First-principles data

Compound & Symmetry & System & Functional & Remark & Result & measured \\
\hline
Nb7C2N5 & Immm & +2% biaxial strain in the (010) plane & PET-OMAD-S (machine-learned potential) & - & energy relative to the unstrained cell 15.90 meV/atom; mean in-plane stress, positive in tension 11.15 GPa & - \\
TiMn$_{2}$Fe$_{5}$ & #139 & ε$_{biax}$ = +3% in the (001) plane & PBEsol & doubtful: it relaxed to a cell whose proportions differ from the given one's by over 8% & density of states within about 0.2 eV of the Fermi level 1.218 states/eV per atom; spin polarisation near the Fermi level -18.26 %; largest spin moment on one atom 1.639 μB; energy relative to the unstrained cell 20.80 meV/atom; mean in-plane stress, positive in tension 9.194 GPa & - \\
Pt$_{5}$Pd$_{2}$Zn & #139 & - & r2SCAN & - & lattice constant a 3.900 Å; lattice constant c 15.73 Å; density 17.40 g/cm³; mean distance to the nearest neighbour 2.742 Å; shortest distance from Pt to its first shell of neighbours 2.736 Å; longest distance from Pt to its first shell of neighbours 2.839 Å & - \\
Sr$_{2}$ZrTiO$_{6}$ & #123 & - & PBEsol & - & formation energy -3.30 eV per atom & - \\
MnFeZn4 & Immm & - & HSE06 & - & formation energy -0.01 eV per atom & - \\
C2H2N4O12 & P21/c & +2.4% biaxial strain in the (010) plane & MS-B86bl & - & calculated band gap 4.56 eV & - \\
BiFeO$_{3}$ & #161 & - & HSE06 & not the ground state & net magnetic moment 1.00 μB per atom & BiFeO3 (perovskite): saturation moment per atom 0.01 μB (in a saturating field, 5 K, weak ferromagnetism of canted antiferromagnet, epitaxial film, SQUID magnetometry) \\
HfSnO$_{4}$ & #164 & - & r2SCAN+D3(BJ) & - & hole mass (harmonic mean over directions) 3.272 m_e & - \\
InGa$_{5}$AsSb$_{5}$ & #156 & - & HSE06 & - & calculated band gap 0.61 eV & - \\
Fe$_{5}$Al$_{3}$ & #65 & uniaxial strain ε = +1.5% along [001] & r2SCAN & doubtful: it relaxed to a cell whose proportions differ from the given one's by over 8% & net magnetic moment 1.53 μB per atom & - \\
orthorhombic CaZrO$_{3}$ & #62 & at a pressure of 12 GPa & HSE06 & - & calculated band gap 5.83 eV & - \\
Ge6Se5Te & C2/m & -0.5% uniaxial strain along [010] & BEEF-vdW & - & volume 25.2 Å³ per atom & - \\
Mg7S5Se2 & R-3m & -2.4% biaxial strain in the (0001) plane, other dimensions held & r2SCAN & - & hole mass (harmonic mean over directions) 0.526 m_e; energy relative to the unstrained cell 13.54 meV/atom; mean in-plane stress, positive in tension -5.113 GPa & - \\
CoRuCuAl2 & P4mm & - & PBEsol & - & calculated band gap 0.00 eV & - \\
Cs2PdF3Cl & Amm2 & - & PBEsol & - & calculated smallest direct gap 1.772 eV & - \\
Na8AgAuBr6 & Immm & - & r2SCAN & - & formation energy -1.39 eV per atom & - \\
Ti10Zn8AlGa & I4/mmm & - & SG4 & - & density of states within about 0.4 eV of the Fermi level 0.956 states/eV per atom & - \\
Ca$_{2}$LaIr & #63 & - & PBEsol & - & density of states within about 0.2 eV of the Fermi level 0.598 states/eV per atom & - \\
H$_{8}$N$_{2}$ClF & #216 & at a pressure of 7.5 GPa & DD-PBE0 & - & calculated smallest direct gap 9.893 eV & - \\
C$_{4}$H$_{6}$N$_{4}$O$_{3}$Se$_{2}$ & #2 & biaxially strained by -2.4% in the (100) plane, cell otherwise fixed & HISS & - & mean electron effective mass 2.49 electron masses & - \\
La$_{2}$CoGa$_{8}$ & #123 & lattice fixed to that of Lu$_{2}$CoGa$_{8}$ & r2SCAN & - & density of states within about 0.4 eV of the Fermi level 0.327 states/eV per atom & - \\
SnGeSeTe & #47 & at a pressure of 4 GPa & PBEsol & - & volume 24.7 Å³ per atom & - \\
YGe$_{3}$O$_{6}$H$_{3}$ & #160 & - & PBEsol & - & mean electron effective mass 0.78 electron masses & - \\
WPt$_{4}$ & #87 & ε$_{biax}$ = -1.2% in the (110) plane & OFR2 & - & density of states within about 0.2 eV of the Fermi level 0.827 states/eV per atom & - \\